Within PBEsol on HSE06 geometries, a substitutional Mo impurity at the In site paired with a substitutional Mg impurity at the In site in bixbyite In2O3 [Ia-3] (charge +1, spin 1/2, on the In site with 6 O at a mean 2.18 Å and the In site with 6 O at a mean 2.19 Å, about C1 symmetry, nucleus: Mo with 6 O at 1.81 to 2.20 Å, part of the defect and with the most spin) (remark: transition-metal guests' couplings missed their lab check; the orbital term is left out, and may be large) is found to have an isotropic ⁹⁵Mo hyperfine coupling a of 47.3 MHz and an axial ⁹⁵Mo hyperfine coupling b (A∥ = a + 2b) of 28.2 MHz.